{"formula": "monoclinic ZrO2", "sg": "P21/c, no. 14", "case": "complex of a H interstitial defect and a H interstitial defect, charge -1, spin 1/2, about C1 symmetry, nucleus: Zr with 7 O at 2.06 to 2.28 Å, 3.32 Å from the atom with the most spin", "xc": "DD-PBE0 on HSE06 geometries", "remark": "not checked against measurements; this charge is never the stable one", "quadrupole interaction constant eQV_zz/h for zirconium-91 [MHz]": -21.7}
{"formula": "ordered Hf0.5Zr0.5O2", "sg": "Pc, no. 7", "case": "complex of Al at the Hf position and the O vacancy, polar orthorhombic phase, Hf and Zr in alternate (001) planes, charge +2, spin 1/2, on the O site with 2 Hf and 2 Zr at a mean 2.19 Å, about C1 symmetry, nucleus: Zr with 6 O at 2.01 to 2.23 Å, 3.22 Å from the atom with the most spin", "xc": "PBEsol on HSE06 geometries", "quadrupole interaction constant eQV_zz/h for zirconium-91 [MHz]": -60.8, "N↑ − N↓ in the atom's Voronoi cell [electrons]": -0.004}